DFT results

compound & system & method & remark & I$_{IR}$ per cell (E ⊥ surface) [km/mol] \\
\hline
Si(111) with 100% of its topmost atoms present as Si–H (one H each) & band of the Si-H stretch of SiH bonded to three Si (the lower in wavenumber of 2 such; 2 modes per cell) at the reacting site after the step Si-H* + Hf(NEtMe)4 → Si-Hf(NEtMe)3* + HNEtMe, 1.2 nm² supercell & r²SCAN+rVV10 & not checked against measurements; this method's intensities are noisy on Si and Ge, and weak ones by twofold or more; the product may have lower forms & 24 \\
α-cristobalite SiO2(101) with 4.9 single silanols per nm² & band of the C-C stretch of CH bonded to two C and Hf (mixed with the bend of CH bonded to two C and Hf; the 2nd highest in wavenumber of 3 such; 6 modes per cell) at the reacting site after the step O-H* + Hf(MeCp)2Me(OMe) → O-Hf(MeCp)2(OMe)* + CH4, 1.6 nm² cell & r²SCAN+rVV10 & not checked against measurements; the product may have lower forms & 3.2 \\
β-Si3N4(0001) with 6.0 NH2 and 6.0 NH per nm² & band of the bend of NH bonded to two Si (mixed with the antisymmetric Si-N stretch of NH bonded to two Si; the higher in wavenumber of 2 such; one mode per cell) at the reacting site after the step N-H* + MoCl5 → N-MoCl4* + HCl, 1.5 nm² cell & rev-vdW-DF2 & not checked against measurements; the product may have lower forms & 18 \\
hydroxylated ($\bar{1}$11) face of monoclinic-phase HfO$_2$ with singly coordinated OH at 2.3 nm⁻² and bridging OH at 2.3 nm⁻² & band of the Hf-O stretch of OH bonded to Hf (mixed with the torsion of OH bonded to Hf; one mode per cell) at the reacting site before the step O-H* + SiMe2(NMe2)2 → O-SiMe2(NMe2)* + HNMe2, 1.3 nm² supercell & PBEsol & not checked against measurements & 29 \\